DFT results

With derived from AMSET without the carriers' screening of phonons (r2SCAN's bands fitted to HSE06's, with spin-orbit coupling), and from the phonons' Boltzmann equation (r2SCAN+rVV10), we obtain for zirconium sulfide (ZrS$_{2}$) in P-3m1 an n-type zT_max at 900 K with κ$_{lat}$ extrapolated from 300 K of 0.423. Calculations on half-Heusler BiPtY with GGA-PBEsol yield an elastic shear modulus of 46 GPa and a Young's modulus (Y) of 120 GPa. With r²SCAN, we obtain for Sc$_{4}$GeSe$_{3}$ in C2/m a B$_{0}$ of 83 GPa. With r²SCAN, we obtain for copper cadmium aluminum sulfide (CuCdAlS$_{3}$) in Cm a phonon thermal conductivity κ$_{ph}$ in the direction where it is highest, from the Boltzmann equation with r2SCAN at 300 K of 6.88 W m-1 K-1. With r²SCAN, we obtain for BeGeN$_{2}$ in I-42d a net magnetization of 0.00 μB/atom. Calculations on Ga$_{2}$Cu$_{2}$Te$_{3}$S in C2 with r2SCAN+rVV10 yield a phonon thermal conductivity κ$_{ph}$ in the direction where it is highest, from the Boltzmann equation with r2SCAN at 300 K of 8.38 W m-1 K-1. Calculations on La4Bi3Se in P2/c with r2SCAN+rVV10 yield an atomic volume of 34.3 Å3/atom. Calculations on gallium tin selenide (Ga$_{4}$SnSe$_{7}$) in Pc with HSE06 with spin-orbit coupling where it matters, at 300 K yield an electron density-of-states effective mass (HSE06) of 0.40 mₑ. Calculations on the (103) surface of CdZnGe2P4 in I-4 with r²SCAN (remark: may be polar) yield a surface energy of 0.85 J m⁻². Calculations on calcium tin iodide (CaSnI$_{4}$) in C2/m with AMSET without the carriers' screening of phonons (r2SCAN's bands fitted to HSE06's, with spin-orbit coupling) yield a Seebeck coefficient calculated with AMSET at 900 K and an electron concentration of 10¹⁹ cm⁻³ of -425 μV K⁻¹, an intrinsic electron–polar-phonon scattering rate at 900 K of 798.7 per ps, a Fröhlich scattering fraction for electrons in the impurity-free crystal at 900 K of 89 % and an AMSET n-type conductivity at 900 K for n = 10¹⁹ cm⁻³ of 4 S/cm. With r2SCAN+U, we obtain for CuZn<sub>2</sub>TeO<sub>6</sub> in Ibca an atomic volume of 11.1 Å3/atom. With r²SCAN, we obtain for LaAuO3 in Pbcm a static k value of 13.7. Calculations on the (221) surface of scandium titanium oxide (Sc$_{2}$Ti$_{2}$O$_{7}$) in C2/c with r2SCAN+U+rVV10 yield a valence band maximum below the vacuum level of 6.81 eV. Calculations on Cd2ZnSe3 in Imm2 with a model fitted to full electron-phonon transport (PBEsol, on bands fitted to HSE06's) yield a highest direction-averaged electron power factor (PF), modelled by a fit to full matrix elements of 5.8 μW/(cm K²). With HSE, we obtain for magnesium zirconium nitride (MgZrN$_{2}$) in I4$_{1}$/amd a theoretical E$_{g}$ (direct) of 1.61 eV, a mass density of 5.26 g cm⁻³ and an energy above the convex hull of competing phases of -105 meV/atom. Calculations on calcium cadmium zinc sulfide (Ca$_{2}$CdZnS$_{4}$) in I-42m with HSE yield a theoretical energy band gap of 3.14 eV.